First-principles data

PBEsol predicts that the (010) facet of ruthenium platinum oxide RuPtO₄ (space group P2₁/c) (6.7 Å film) has a density of states within about 0.2 eV of the Fermi energy of 0.825 states/eV per atom.
TM predicts that the (100) facet of YbGa₂Al₂ intermetallic (space group I4/mmm) (4.1 Å film) (remark: doubtful: the cell isn't fully relaxed) has a density of states within about 0.2 eV of the Fermi energy of 0.497 states/eV per atom.
N12 predicts that the (10-10) facet of Ba₆PtNi intermetallic (space group P-31c) (13.2 Å film) has a density of states within about 0.2 eV of the Fermi energy of 0.832 states/eV per atom.
HSE06 predicts that the (110) facet of Hf₂ZnIn intermetallic (space group P4/mmm) (8.5 Å film) has a density of states within about 0.2 eV of the Fermi energy of 0.811 states/eV per atom.